First-principles data

Q: What does revTPSS give for Hf2Ti2CN3 [Cm] (+0.8% biaxial strain in the (001) plane)?
A: The density of states within about 0.2 eV of the Fermi level is 0.355 states/eV per atom.

Task: estimate the r2SCAN+rVV10 result for L12 Pt3Ag [Pm-3m, cubic].
Answer: density of states within about 0.2 eV of the Fermi level 0.846 states/eV per atom

Task: estimate the AM05 result for CoFeMn2V2Ti2 [P4mm, tetragonal] (+2% uniaxial strain along [001]).
Answer: density of states within about 0.2 eV of the Fermi level 0.669 states/eV per atom, spin polarisation near the Fermi level 18.44 % and largest spin moment on one atom 0.387 μB

Q: What does GGA-PBE give for Hf2CoPt3Si4 (hafnium cobalt platinum silicide) [P-4m2, tetragonal] (+4.5% biaxial strain in the (001) plane, other dimensions held)?
A: The density of states within about 0.2 eV of the Fermi level is 0.561 states/eV per atom, the spin polarisation near the Fermi level is -4.21 %, the largest spin moment on one atom is 0.979 μB, the energy relative to the unstrained cell is 58.27 meV/atom and the mean in-plane stress, positive in tension is 12.27 GPa.

Task: estimate the TPSS result for Co2ZrSi6 (cobalt zirconium silicide) [P-3m1, trigonal] (+1% biaxial strain in the (11-20) plane).
Answer: density of states within about 0.2 eV of the Fermi level 0.297 states/eV per atom

Q: What does WC give for CoNiSe2 (cobalt nickel selenide) [P-3m1, trigonal]?
A: The density of states within about 0.2 eV of the Fermi level is 0.847 states/eV per atom and the mean Fermi velocity is 3.294 10⁵ m/s.

Q: What does GGA-PBEsol give for HfTi3CN [Amm2] (-3% uniaxial strain along [100], other dimensions held)?
A: The density of states within about 0.2 eV of the Fermi level is 0.562 states/eV per atom, the energy relative to the unstrained cell is 16.62 meV/atom and the uniaxial stress, positive in tension is -13.47 GPa.

Task: estimate the BLYP result for zinc selenide (ZnSe) [P63/mmc, hexagonal].
Answer: density of states within about 0.2 eV of the Fermi level 0.218 states/eV per atom and mean Fermi velocity 2.955 10⁵ m/s